Simulation summary

rhombohedral CSi₃ (R3̄, rhombohedral) by PBE+D2 => theoretical Eg 0.00 eV
rhombohedral GeSn₃ (R3m, rhombohedral) by GGA-PBEsol => unit cell dimension a 4.480 Å, c lattice constant 21.95 Å, density ρ 5.599 g/cm3, mean NN distance 2.698 Å, mean interatomic distance between tin and its 4 nearest neighbouring atoms 2.763 Å
CuPt-ordered GaInSb₂, (112̄0)-oriented surface, 4.5 Å thick film by HSE => conduction band minimum below the vacuum level 3.61 eV
tetragonal Cu₂Rh (I4/mmm, tetragonal), (001)-oriented surface, 16.4 Å thick film by GGA-PBEsol => N(E) within ~0.2 eV of EF 1.074 states/eV per atom
monoclinic Bi₃S₂Sb₃SeTe₆ (Cm, monoclinic) by PBE+D3(BJ) => theoretical Eg 0.16 eV
Pb4Hf3ZrS12 (Pm) by LDA => density ρ 6.914 g/cm3, mean NN distance 2.541 Å, unit cell dimension a 8.790 Å, b-axis length 3.695 Å, c lattice constant 13.61 Å, lattice parameter β (conventional cell) 90.07 degrees
C15 Ir₂Sc, neutral V_Sc center, iridium-rich, 24 atoms/cell by GGA-PBEsol => defect formation energy 2.03 eV
In2BiTe3, (10-10) film, about 8 Å thick ({211} on the underlying cubic axes), with Y for the outermost In by MS2 => N(E) within ~0.2 eV of EF 0.335 states/eV per atom